Ac1 As1 S1 (space group C2/m, #12) by HSE06 hybrid DFT => computed Eg^dir 0.99 eV, computed energy gap including spin-orbit interaction 0.96 eV
Sc5Ta2N8 (space group C2/m) by r2SCAN meta-GGA => atomic volume 11.8 Å^3/atom
Al2 Ho3 Ni6 (space group Im3̄m, #229), Cᵢ by r2SCAN meta-GGA (remark: 4f moments left out) => binding energy for single-C insertion 0.39 eV, volume change on inserting one C atom -3.4 Å^3, change in the cell's net magnetic moment due to a single carbon interstitial 0.00 μ_B
F48 In8 La1 Sc7 (space group R3, #146) by r2SCAN0 => formation enthalpy -3.65 eV per atom
As1 O11 Se1 U1 V1 (space group P1̄, #2) by r2SCAN+D4 => elastic shear modulus 13 GPa, Young's modulus of elasticity 31 GPa
(110) B2 Ir5 Mg2 Ni1 surface (space group P4/mbm, #127) by r2SCAN meta-GGA => WF 4.51 eV
Ni5Nb3O12 (space group R3) by r2SCAN+U (remark: the magnetic order is undecided) => maximum local magnetic moment 1.68 μ_B, saturation magnetization 0.05 T, energy of the lowest non-ferromagnetic order relative to the ferromagnetic state -3 meV per magnetic atom
Au1 Pd1 Y3 (space group R3, #146), Hᵢ by r2SCAN meta-GGA => binding energy for single-H insertion 1.05 eV, volume change on inserting one H atom -0.9 Å^3, change in the cell's net magnetic moment due to a single hydrogen interstitial 0.00 μ_B
Zn16Sn16As8P23N (space group P2) by r2SCANh => atomic volume 22.8 Å^3/atom
(010) O16 Ti7 Zr1 surface (space group C2/m, #12), on: cation by r2SCAN meta-GGA => H₂O adsorption energy at a metal or metalloid cation site -0.79 eV, NH₃ adsorption energy at a metal or metalloid cation site -1.07 eV, cation-site adsorption energy of H₂O relative to that of NH₃ 0.27 eV
F4 Hg1 Mg3 O2 (space group C2/m, #12) by r2SCAN meta-GGA => bulk elastic modulus 60 GPa
Ta₂CN₂H₂ (space group R3̄m, #166) by r2SCAN+D4 => atomic volume 9.5 Å^3/atom
La1 O7 W2 (space group I4/mmm, #139) by r2SCAN meta-GGA => total magnetic moment per atom 0.00 μ_B/atom
La10Mg5Ga2Ge3O29 (space group P1) by r2SCAN+U => formation enthalpy -3.19 eV per atom
N40 Pd1 Ti39 (space group I4, #79), neutral V_N, μ_N at the N-rich limit by r2SCAN meta-GGA => E_f -3.47 eV
Mn3 N1 Zn2 (space group P4₁32, #213) by r2SCAN meta-GGA => elastic shear modulus 77 GPa, Young's modulus of elasticity 183 GPa